First-principles data

Crystal, Case, Method, Remark, "Highest energy along the proposed pathway minus the clean-surface value, both relative to the gas phase [eV]"
reaction Cu(hfac)(vtms)* → Cu(vtms)* + hfac* on Al-terminated θ-CuAl2(001) precovered with 5.5 C2H5 per nm², "1.83 nm² cell, hfac: hexafluoroacetylacetonate, vtms: vinyltrimethylsilane, SiC5H12", rev-vdW-DF2, "this method missed its lab check on clean surfaces' barriers; the surface itself rearranges; the layer rearranges into a higher form than its reference, and a lower one may exist; no saddle was found on the path; it binds differently on the clean surface", 3.55